With harmonic transition-state theory on rev-vdW-DF2, we obtain for N2H4* → 2 NH2* on Ir(111) with 1.2 EtCp/nm² preadsorbed (simulation cell of 1.61 nm² in the surface plane) (remark: this method missed its lab check on clean surfaces' barriers) a base-10 logarithm of the forward reaction rate constant in s⁻¹ at 200 °C of 9.2, a base-10 logarithm of the forward reaction rate constant in s⁻¹ at 300 °C of 9.7, a base-10 logarithm of the forward reaction rate constant in s⁻¹ at 400 °C of 10.0 and a log10 kb (s⁻¹ per site, unit coverages) at 300 °C of 1.0.
Calculations on the reaction O-GaMe2* + H2O → O-GaMe(OH)* + CH4 (co-reactant's ligand exchange; following O-H* + GaMe3 → O-GaMe2* + CH4; the grafted Ga is bonded to one O and one OH of the surface) on hydroxylated α-Al2O3(0001) slab carrying 15.3 bridging OH groups per square nanometre (periodic cell with a 1.37 nm² cross section) with transition-state theory on r2SCAN+rVV10 (remark: this method missed its lab check on barriers) yield a log10 of the reaction rate per free site (s⁻¹) from the gas phase at 1 Torr and 100 °C of -2.3, a log10 of the reaction rate per free site (s⁻¹) from the gas phase at 1 Torr and 200 °C of -1.3, a log10 of the reaction rate per free site (s⁻¹) from the gas phase at 1 Torr and 300 °C of -0.7, a log10 of the reaction rate per free site (s⁻¹) from the gas phase at 1 Torr and 400 °C of -0.2, a log10(k/s⁻¹) from the adsorbed state at 100 °C of -0.9 and a log10(k/s⁻¹) from the adsorbed state at 200 °C of 2.1.
With r2SCAN meta-GGA, we obtain for a Zn atom (bonded to 3 O and 1 H; to 4 O without the defect; 1.72 Å from the defect) at interstitial H (charge -1; as H on metal; nearest metals Ga at 1.7 Å, Zn at 1.7 Å, Zn at 2.7 Å, Ga at 3.3 Å and Ga at 3.3 Å) in am-InGaZnO4 (remark: not checked against measurements; a learned potential made the glass; usually not the lowest form at this charge; includes a lasting rearrangement of the glass; without the cell's charged background, about 0.2 eV higher per unit of positive charge; with the core hole its sign may differ) an initial-state contribution to the Zn 1s binding energy shift from the average over Zn atoms in the defect-free film of 0.28 eV and a Zn 1s binding energy shift without final-state effects, relative to the same atom in the absence of the defect of 0.15 eV.
With rev-vdW-DF2, we obtain for the reaction Hf(NH3)Cp2Cl* → Hf(NH3)Cp2* + Cl* on Hf/N-terminated HfN(100) (remark: this method missed its lab check) an activation energy (Ea) relative to the adsorbed reactant state of 0.44 eV.
Calculations on dissolved Y in NbAl3 in I4/mmm (rich limits set by the pure elements or spontaneous vacancies, ignoring other compounds) with RPBE on r2SCAN geometries (remark: the same calculation in r2SCAN missed its lab check) yield an equilibrium Ea for Al-vacancy-assisted diffusion from the ground-state site, Nb-rich of 2.79 eV and a Q (V_Al mechanism, equilibrium, Al-rich, from the most stable site) of 5.53 eV.
With B3LYP-D4/C-PCM, we obtain for Si-O bond breaking by aqueous HF/HCl etchant in the Si(OSiH3)(CH3)2-OSiH3 cluster model of low-k carbon-doped oxide (3 extra explicit H2O, [preassociated etchant] = 1 M, associative mechanism) (remark: this method missed its lab check) a Gibbs free energy at 25 °C of the upper point relative to the lower point (points taken from the ωB97M-V barrier) of 88.3 kJ/mol.
Calculations on Rh(hfac)(CO)2 adsorbed on Rh(211) precovered with 5.6 CO per nm² (1.78 nm² cell, hfac: hexafluoroacetylacetonate) with optB88-vdW//rev-vdW-DF2 (remark: the same calculation in rev-vdW-DF2 missed its lab check on clean surfaces; it binds differently on the clean surface) yield a change in adsorption energy relative to the clean surface (positive = weaker binding) of 1.37 eV.
Calculations on dissociation of adsorbed Cu(hfac)(cod) into adsorbed Cu(cyclo[CH2CH2CHCHCH2CHCHCH])(hfac) and adsorbed H on Al-terminated θ-CuAl2(001) carrying 3.8 preadsorbed C2H5 per nm² (1.83 nm² cell, cod: 1,5-cyclooctadiene, hfac: hexafluoroacetylacetonate) with optB88-vdW//rev-vdW-DF2 (remark: the same calculation in rev-vdW-DF2 missed its lab check on clean surfaces' barriers; the surface itself rearranges; the layer rearranges into a higher form than its reference, and a lower one may exist; it binds differently on the clean surface) yield a ΔETS relative to the clean surface (gas-phase reference for both) of 0.84 eV.
With RPBE, we obtain for diffusion of the pair of substitutional Sn and a vacancy on Si sites in bulk MnP-type NiSi (remark: not checked against measurements) a migration energy (Em) of 1.35 eV.
Calculations on a short-circuited capacitor of tetragonal P4mm BaTiO3(001) with O-terminated RuO2(110) electrodes (11 cation planes thick, ending in TiO2, rutile RuO2 strained to fit the film, abrupt single-domain model, polarity named as it started, planes counted from the interface that the polarization points away from) with r2SCAN+rVV10 (remark: not checked against measurements; the film didn't stay uniform, so its phase and any polarization are only the starting ones) yield an average Bader charge of the cations in cation plane 1 of 2.24 e, an average Bader charge of the cations in cation plane 2 of 1.56 e, an average Bader charge of the cations in cation plane 3 of 2.27 e, an average Bader charge of the cations in cation plane 4 of 1.56 e, an average Bader charge of the cations in cation plane 5 of 2.28 e and an average Bader charge of the cations in cation plane 6 of 1.56 e.
With r2SCAN on r2SCAN+rVV10 geometries, we obtain for a surface Ti atom (bonded to 5 N, and to O of the adsorbate; level with the adsorbate-free surface's top heavy atom; one of 3 alike) beside the adsorbed product of the step Ti(OiPr)4 → Ti(OiPr)3* + OiPr* on bare TiN (100) substrate (coverage 0.86 × 10¹⁴ cm⁻²) (remark: not fully relaxed in its magnetic state; the product may have lower forms) a Bader charge on Ti in the ground state of 1.87 e, a Bader charge of Ti with the core hole (hole charge included) of 1.49 e and a range of initial-state Ti 2p3/2 core-level shifts among like atoms (max − min) of 0.40 eV.
Calculations on S hopping between interstitial positions in TiSi2 in Cmcm (S kicks out Si and occupies its site en route, parallel to [001], the direction of fastest transport, in 1 bar H2S + 1 bar H2, dilute-solution approximation, ignoring compound precipitation) with RPBE + harmonic transition-state theory on rescaled r2SCAN geometries and vibrations (remark: not checked against measurements; an unconverged hop may be higher) yield a common logarithm of the permeability coefficient in atoms per metre per second at 100 °C of -57.2, a common logarithm of the permeability coefficient in atoms per metre per second at 400 °C of -22.9 and a common logarithm of the permeability coefficient in atoms per metre per second at 800 °C of -6.9.
Calculations on 5-atom palladium cluster on the (111) surface of platinum (lowest-energy isomer identified, without surface reaction) with RPBE (remark: the same calculation in r2SCAN+rVV10 missed its lab check; this method wrongly makes the bulk metal magnetic) yield a formation energy per atom with respect to bulk metal of 0.28 eV.
With LAK on r2SCAN geometries, we obtain for the metal atom (of those within 4 Å) whose 1s level changes most at an O vacancy (charge +2) in amorphous In-Zn mixed oxide with a molar In-to-Zn ratio of 5:1 (remark: such values missed their lab check, which had only other elements; a learned potential made the glass; some sites aren't minima in HSE06; some sites include a lasting rearrangement of the glass) a ¹¹⁵In C_Q magnitude (mean of the 4 sites with 6 O neighbors) of 221 MHz.
With PBEsol at r2SCAN's lattice, we obtain for the (C(O) + Sr(Zr)) complex in m-ZrO2 (charge +2, at a 3-fold site of O, C1 symmetry, local vibrational mode: the highest of 3) (remark: its lab check passed, but had no case like this; the structure may be metastable in r2SCAN) a harm. freq. of 1279 cm⁻¹.
Calculations on a Ga atom (bonded to 4 O; 2.70 Å from the defect) at an O vacancy (charge +2; the missing O was bonded to 1 Ga and 2 Zn; nearest metals Zn at 2.0 Å, Zn at 2.7 Å, Ga at 2.7 Å, Zn at 2.8 Å and Zn at 3.0 Å) in amorphous Ga-Zn mixed oxide with a molar Ga-to-Zn ratio of 1:5 with LAK on r2SCAN geometries (remark: such values missed their lab check; a learned potential made the glass; includes a lasting rearrangement of the glass) yield a ⁷¹Ga quadrupole coupling C_Q (eQV_zz/h) of 26.4 MHz.
With r2SCAN ΔSCF on r2SCAN+rVV10 geometries, we obtain for an N atom (in C12H30N4W; bonded to 2 C and W, and to Ta of the surface) of reacted W(NtBu)2(NMe2)2 (split into C10H24N3W (on N and Ta) and C2H6N (on Ta)) on uncovered, distorted (100) face of TaN in its cubic phase (coverage 0.65 × 10¹⁴ cm⁻²) (remark: its lab check passed, but had no case like this; the thin slab distorts; the surface is metastable, as it has a lower form; the slab is probably too thin, so it may be 0.4 eV off; other products may be lower) an EB(N 1s) (EF = 0, calibrated to one experimental line) of 398.76 eV, a ΔEB(N 1s) relative to the substrate line of 0.33 eV, an initial-state contribution to the substrate-referenced nitrogen 1s binding-energy shift of -0.77 eV and a N 1s core-level shift from the substrate line (final-state part only) of 1.10 eV.
Calculations on Al(B) in HfB2 in P6/mmm with PBEsol on r2SCAN geometries (remark: not checked against measurements; may not be converged with the cell's size) yield a solution energy of Al relative to bulk Al and bulk B of 3.96 eV.
Calculations on one Xe atom in amorphous Si28B24N54C8H10 cell representing SiBCN with 8 at.% H with rev-vdW-DF2 on r2SCAN+rVV10 geometries (remark: not checked against measurements; the glass is a bond-switching model; in some cells what the saddle joins is unconfirmed, or a structure isn't fully relaxed, or the barrier is only a lower bound for its path, or one of the path's saddles is unconfirmed, so the barrier may be too low) yield an activation energy for permeation, from the gas phase to the top of the easiest path through the glass (median of 5 cells) of 3.34 eV.
Calculations on the reaction LaCl3(CO)2* + 3 H* (on O) → La vacancy holding 3 H + LaCl3(CO)2(g) at a top La atom (originally bonded to 6 O) on bare hexagonal La2O3(0001) (1.20 nm² cell) with ωB97M-V//r2SCAN+rVV10 (remark: not checked against measurements; a state may be metastable; the last uptake includes an O atom's return to its site) yield a desorption energy (E_des) of the etch product of 4.71 eV.
With harmonic transition-state theory on rev-vdW-DF2, we obtain for CH3OH* dissociation to CH2OH* + H* on F/Ru(0001) with 11.8 F atoms/nm² (simulation cell of 1.02 nm² in the surface plane) (remark: this method missed its lab check on clean surfaces' barriers; the barrier may be too high, as the path starts above the reactants' lowest state) a base-10 logarithm of the forward reaction rate constant in s⁻¹ at 200 °C of -1.6, a base-10 logarithm of the forward reaction rate constant in s⁻¹ at 300 °C of 0.8 and a base-10 logarithm of the forward reaction rate constant in s⁻¹ at 400 °C of 2.5.
With harmonic transition-state theory on optB88-vdW//rev-vdW-DF2, we obtain for the reaction Ti(CH3CH(CH2)O)(CH3CH(CH3)O)3* → Ti(CH3CH(CH3)O)3* + CH3CH(CH2)O* on Si/Ti-terminated Ti5Si3(0001) (remark: the same calculation in rev-vdW-DF2 missed its lab check on barriers; the program warned about an electronic state; the barrier may be too low, as DFT didn't follow the whole path) a base-10 logarithm of the forward reaction rate constant in s⁻¹ at 200 °C of 9.5, a base-10 logarithm of the forward reaction rate constant in s⁻¹ at 300 °C of 10.2, a base-10 logarithm of the forward reaction rate constant in s⁻¹ at 400 °C of 10.6 and a log10 kb (s⁻¹ per site, unit coverages) at 300 °C of 1.6.
With harmonic transition-state theory on RPBE//rev-vdW-DF2, we obtain for the dissociation of SiI3N(C(CH3)(NCH3))(CH3)* into Me-amd* and SiI3* on Co/Si-terminated CoSi2(110) (Me-amd: N,N'-dimethylacetamidinate) (remark: a lower, chelated state may have been missed; the saddle is mainly another motion than the bond's breaking; further bonds break past the saddle; the reactant is unbound in this method, so this means little) a base-10 logarithm of the forward reaction rate constant in s⁻¹ at 200 °C of 13.0, a base-10 logarithm of the forward reaction rate constant in s⁻¹ at 300 °C of 13.1 and a base-10 logarithm of the forward reaction rate constant in s⁻¹ at 400 °C of 13.1.
With PBE0-D3(BJ) on r2SCAN+rVV10 geometries, we obtain for the reaction Nb-O + HBr → Nb-Br + H-O of one molecule with one Nb-O bond in Nb2O5 in non-crystalline form (attack at the Nb of one NbO5 unit, 2.01 Å bond taken as typical, leaving O shared by 2 Nb with a bridging angle of 141°) (remark: the same calculation in r2SCAN+rVV10 missed its lab check on reaction energies; a learned potential made the glass; other bonds change too; the search is unsure in glasses with a metal; the molecule splits at another bond first; the attacked bond doesn't fully break) a ΔEr with respect to the isolated gas molecule and the empty glass host (exothermic if < 0) of 0.00 eV.